Simulation summary

Q: What does LAK give for C on O's site in a stack of amorphous HfO2 between Ru(0001) electrodes (9.2 Å from the electrode's outer plane at interface 1, in the amorphous HfO2, at a site bonded to 3 Hf, 10.5×10¹³ per cm²) (remark: one site in one model; includes a wider rearrangement of the stack; a lone defect's would differ; far spins add noise; not checked against measurements)?
A: The energy of formation with respect to graphite and isolated O2 molecules, with the Fermi level set by the electrode is 7.36 eV.

Q: What does LAK give for an O vacancy in a sandwich of monoclinic HfO2(001) between Ti3AlC(001) electrodes (interface #2, 9.3 Å from the electrode's outermost atomic layer, in the monoclinic phase of HfO2, CN = 4 (Hf), 7.5×10¹³/cm²) (remark: one site in one model; not checked against measurements)?
A: The formation energy at the metal gate Fermi level, chemical potential from O2 molecules is 6.72 eV, the E_scav(O), this site → interstitial in the electrode interior (negative = exothermic) is 2.88 eV, the scavenging energy for moving this site's O into an existing C vacancy in the electrode (negative = favourable) is 1.56 eV and the interface segregation energy of O from this site, nearer interface (negative if favourable) is 1.49 eV.

Q: What does LAK give for nitrogen on the oxygen site in an amorphous HfO2/amorphous SiO2 stack between TiN(001) electrodes with 1.7 excess oxygen atoms per nm² (7.2 Å from the electrode's outer plane at interface 1 (with the amorphous HfO2), in the amorphous HfO2, at a site bonded to 3 Hf, 8.6×10¹³ per cm²) (remark: one site in one model; includes a wider rearrangement of the stack; not checked against measurements)?
A: The formation energy at the metal gate Fermi level, chemical potentials from N2 and O2 molecules is 2.73 eV.

Task: estimate the LAK result for interstitial B in a stack with an a-Al2O3 dielectric and Ru(0001) top and bottom electrodes (N = 10.5×10¹³ cm⁻², 1.5 Å from the electrode's outermost plane at interface 1) (remark: one site in one model; not checked against measurements).
Answer: formation energy at the electrode's Fermi level (against α-rhombohedral B) -0.67 eV